First-principles data

Hg2CdZnS4 (I-4), temperature: 600, bands: hse06, carriers: electrons, doping: 19 / derived from AMSET without the carriers' screening of phonons (r²SCAN's bands fitted to HSE06's, with spin-orbit coupling), and from the phonons' Boltzmann equation (r²SCAN+rVV10) / peak figure of merit with electrons at 600 K for the lattice scaled from 300 K: 0.411
LiGaTeS (I212121) / derived from AMSET without the carriers' screening of phonons (r²SCAN's bands fitted to HSE06's, with spin-orbit coupling), and from the phonons' Boltzmann equation (r²SCAN) / peak figure of merit with electrons at 600 K for the lattice scaled from 300 K: 0.164
CuBeGaSe3 (Cm) / derived from AMSET without the carriers' screening of phonons (r²SCAN's bands fitted to HSE06's, with spin-orbit coupling), and from the phonons' Boltzmann equation (r²SCAN) / peak figure of merit with electrons at 600 K for the lattice scaled from 300 K: 0.125
orthorhombic Sc2SeS2 (#71) / derived from AMSET without the carriers' screening of phonons (r²SCAN's bands fitted to HSE06's, with spin-orbit coupling), and from the phonons' Boltzmann equation (r²SCAN+rVV10) / peak figure of merit with electrons at 600 K for the lattice scaled from 300 K: 0.159
HfSnO4 (Cmmm) / derived from AMSET without the carriers' screening of phonons (r²SCAN's bands fitted to HSE06's, with spin-orbit coupling), and from the phonons' Boltzmann equation (r²SCAN) / peak figure of merit with electrons at 600 K for the lattice scaled from 300 K: 0.0068
Na2AgSb (Cmcm) / derived from AMSET without the carriers' screening of phonons (r²SCAN's bands fitted to HSE06's, with spin-orbit coupling), and from the phonons' Boltzmann equation (r²SCAN) / peak figure of merit with electrons at 600 K for the lattice scaled from 300 K: 0.91
monoclinic BiInSe3 (#11) / derived from AMSET without the carriers' screening of phonons (r²SCAN's bands fitted to HSE06's, with spin-orbit coupling), and from the phonons' Boltzmann equation (r²SCAN+rVV10) / peak figure of merit with electrons at 600 K for the lattice scaled from 300 K: 0.29
triclinic BaGa2SiSe6 (#1) / derived from AMSET without the carriers' screening of phonons (r²SCAN's bands fitted to HSE06's, with spin-orbit coupling), and from the phonons' Boltzmann equation (r²SCAN+rVV10) / peak figure of merit with electrons at 600 K for the lattice scaled from 300 K: 0.442
monoclinic CdZn2O3 (#9) / derived from AMSET without the carriers' screening of phonons (r²SCAN's bands fitted to HSE06's, with spin-orbit coupling), and from the phonons' Boltzmann equation (r²SCAN) / peak figure of merit with electrons at 600 K for the lattice scaled from 300 K: 0.0407
orthorhombic Ta2Pd3Se8 (#55) / derived from AMSET without the carriers' screening of phonons (r²SCAN's bands fitted to HSE06's, with spin-orbit coupling), and from the phonons' Boltzmann equation (r²SCAN+rVV10) / peak figure of merit with electrons at 600 K for the lattice scaled from 300 K: 0.44
orthorhombic Na2ZnS2 (#72) / derived from AMSET without the carriers' screening of phonons (r²SCAN's bands fitted to HSE06's, with spin-orbit coupling), and from the phonons' Boltzmann equation (r²SCAN) / peak figure of merit with electrons at 600 K for the lattice scaled from 300 K: 0.1263
MgGeP2 (I-42d) / derived from AMSET without the carriers' screening of phonons (r²SCAN's bands fitted to HSE06's, with spin-orbit coupling), and from the phonons' Boltzmann equation (r²SCAN) / peak figure of merit with electrons at 600 K for the lattice scaled from 300 K: 0.138
orthorhombic Li4Ca3P4 (#71) / derived from AMSET without the carriers' screening of phonons (r²SCAN's bands fitted to HSE06's, with spin-orbit coupling), and from the phonons' Boltzmann equation (r²SCAN) / peak figure of merit with electrons at 600 K for the lattice scaled from 300 K: 0.1989
monoclinic PSe2 (#4) / derived from AMSET without the carriers' screening of phonons (r²SCAN's bands fitted to HSE06's, with spin-orbit coupling), and from the phonons' Boltzmann equation (r²SCAN+rVV10) / peak figure of merit with electrons at 600 K for the lattice scaled from 300 K: 1.187
rhombohedral ZnIn2S4 (R3m) / derived from AMSET without the carriers' screening of phonons (r²SCAN's bands fitted to HSE06's, with spin-orbit coupling), and from the phonons' Boltzmann equation (r²SCAN+rVV10) / peak figure of merit with electrons at 600 K for the lattice scaled from 300 K: 0.091
orthorhombic MgZnSe2 (#31) / derived from AMSET without the carriers' screening of phonons (r²SCAN's bands fitted to HSE06's, with spin-orbit coupling), and from the phonons' Boltzmann equation (r²SCAN) / peak figure of merit with electrons at 600 K for the lattice scaled from 300 K: 0.0337
chalcopyrite CuBSe2 / derived from AMSET without the carriers' screening of phonons (r²SCAN's bands fitted to HSE06's, with spin-orbit coupling), and from the phonons' Boltzmann equation (r²SCAN) / peak figure of merit with electrons at 600 K for the lattice scaled from 300 K: 0.349
chalcopyrite magnesium silicon arsenide (#122) / derived from AMSET without the carriers' screening of phonons (r²SCAN's bands fitted to HSE06's, with spin-orbit coupling), and from the phonons' Boltzmann equation (r²SCAN+rVV10) / peak figure of merit with electrons at 600 K for the lattice scaled from 300 K: 0.096
stannite CuZn2InS4 (I-42m) / derived from AMSET without the carriers' screening of phonons (r²SCAN's bands fitted to HSE06's, with spin-orbit coupling), and from the phonons' Boltzmann equation (r²SCAN) / peak figure of merit with electrons at 600 K for the lattice scaled from 300 K: 0.044
monoclinic FeSbTe (#14) / derived from AMSET without the carriers' screening of phonons (r²SCAN's bands fitted to HSE06's, with spin-orbit coupling), and from the phonons' Boltzmann equation (r²SCAN+rVV10) / peak figure of merit with electrons at 600 K for the lattice scaled from 300 K: 0.371
arsenopyrite-type FeAsTe / derived from AMSET without the carriers' screening of phonons (r²SCAN's bands fitted to HSE06's, with spin-orbit coupling), and from the phonons' Boltzmann equation (r²SCAN) / peak figure of merit with electrons at 600 K for the lattice scaled from 300 K: 0.453
rhombohedral Bi2SeS2 (#166) / derived from AMSET without the carriers' screening of phonons (r²SCAN's bands fitted to HSE06's, with spin-orbit coupling), and from the phonons' Boltzmann equation (r²SCAN+rVV10) / peak figure of merit with electrons at 600 K for the lattice scaled from 300 K: 0.182
strontianite (strontium carbonate) (#62) / derived from AMSET without the carriers' screening of phonons (r²SCAN's bands fitted to HSE06's, with spin-orbit coupling), and from the phonons' Boltzmann equation (r²SCAN) / peak figure of merit with electrons at 600 K for the lattice scaled from 300 K: 0.0367
monoclinic AgZnGaSe3 (#8) / derived from AMSET without the carriers' screening of phonons (r²SCAN's bands fitted to HSE06's, with spin-orbit coupling), and from the phonons' Boltzmann equation (r²SCAN+rVV10) / peak figure of merit with electrons at 600 K for the lattice scaled from 300 K: 0.327
monoclinic AgGaSeS (#9) / derived from AMSET without the carriers' screening of phonons (r²SCAN's bands fitted to HSE06's, with spin-orbit coupling), and from the phonons' Boltzmann equation (r²SCAN+rVV10) / peak figure of merit with electrons at 600 K for the lattice scaled from 300 K: 0.6
monoclinic SbS2 (#12) / derived from AMSET without the carriers' screening of phonons (r²SCAN's bands fitted to HSE06's, with spin-orbit coupling), and from the phonons' Boltzmann equation (r²SCAN+rVV10) / peak figure of merit with electrons at 600 K for the lattice scaled from 300 K: 0.401
hexagonal trilithium arsenide (#194) / derived from AMSET without the carriers' screening of phonons (r²SCAN's bands fitted to HSE06's, with spin-orbit coupling), and from the phonons' Boltzmann equation (r²SCAN+rVV10) / peak figure of merit with electrons at 600 K for the lattice scaled from 300 K: 0.2385
MgZn3Se4 (I-42m) / derived from AMSET without the carriers' screening of phonons (r²SCAN's bands fitted to HSE06's, with spin-orbit coupling), and from the phonons' Boltzmann equation (r²SCAN) / peak figure of merit with electrons at 600 K for the lattice scaled from 300 K: 0.0389
orthorhombic ZnIn2GeN4 (#31), temperature: 600, bands: hse06, carriers: electrons, doping: 19 / derived from AMSET without the carriers' screening of phonons (r²SCAN's bands fitted to HSE06's, with spin-orbit coupling), and from the phonons' Boltzmann equation (r²SCAN) / peak figure of merit with electrons at 600 K for the lattice scaled from 300 K: 0.0157
MgCdTe2 (P-4m2) / derived from AMSET without the carriers' screening of phonons (r²SCAN's bands fitted to HSE06's, with spin-orbit coupling), and from the phonons' Boltzmann equation (r²SCAN) / peak figure of merit with electrons at 600 K for the lattice scaled from 300 K: 0.085
orthorhombic MgZn2S3 (#36) / derived from AMSET without the carriers' screening of phonons (r²SCAN's bands fitted to HSE06's, with spin-orbit coupling), and from the phonons' Boltzmann equation (r²SCAN+rVV10) / peak figure of merit with electrons at 600 K for the lattice scaled from 300 K: 0.027
Hf2ZrN4 (Cmcm) / derived from AMSET without the carriers' screening of phonons (r²SCAN's bands fitted to HSE06's, with spin-orbit coupling), and from the phonons' Boltzmann equation (r²SCAN) / peak figure of merit with electrons at 600 K for the lattice scaled from 300 K: 0.064